First-principles data

formula; symmetry; case; functional; remark; result
La2Rh4Ge3Si; P-4m2, tetragonal; neutral Ge on the Si site (Ge_Si), supercell of 40 atoms; r2SCAN meta-GGA; -; "mean outward relaxation of the nearest neighbours around the defect 0.055 angstrom; largest atomic shift in the host crystal 0.057 angstrom"
KNa2P(1 0 0) surface; Pmmn, orthorhombic; slab thickness = 14.7 Å; PBEsol+D3(BJ); doubtful: it includes the strain energy of another functional's geometry; E_surf 0.69 J/m²
Cu2HfSSe2(0 0 1) surface; C2/m, monoclinic; slab thickness = 13.3 Å; DFT (PBEsol); -; E_surf 0.44 J/m²
FrAuI2Cl; I4/mmm; -; HSE06 hybrid DFT; -; enthalpy of formation -0.94 eV/atom
MnPdO4; C2/m, monoclinic; -; rVV10; not the ground state; largest local magnetic moment (spin contribution) 2.588 μ_B
Hf7TiC2N2; Pmm2, orthorhombic; -; DFT (PBEsol); -; N(E) within ~0.4 eV of EF 0.511 states/eV per atom
BaAuFeF6; C2, monoclinic; -; r2SCAN meta-GGA; doubtful: two programs disagree under PBEsol; largest local magnetic moment (spin contribution) 4.256 μ_B
MgLa2Al7; P-4m2, tetragonal; -; DFT (PBEsol); -; N(E) within ~0.4 eV of EF 0.462 states/eV per atom
SrO2 (strontium peroxide); Immm, orthorhombic; (0 1 0) slab, slab thickness = 10.9 Å; GW (G₀W₀@r2SCAN); -; computed band gap 4.60 eV
Hf2Si (dihafnium silicide); I4/mcm, tetragonal; Pb on the Hf site (Pb_Hf), 1/16 substitution; HSE06 hybrid DFT; -; N(E) within ~0.4 eV of EF 0.332 states/eV per atom
ZrGaSe(1 0 0) surface; P4/nmm, tetragonal; slab thickness = 9.1 Å; r2SCAN meta-GGA; -; "average nearest-neighbor distance 2.655 angstrom; slab thickness d between the centres of the outermost atoms 7.751 angstrom; minimum atomic pair distance r_min 2.534 angstrom"
TiMnS4; P2/m, monoclinic; sheet, 2-layer-thick film; BEEF-vdW; -; "N(E) within ~0.2 eV of EF 0.177 states/eV per atom; spin polarization near the Fermi level -37.59 %; largest local magnetic moment (spin contribution) 2.858 μ_B"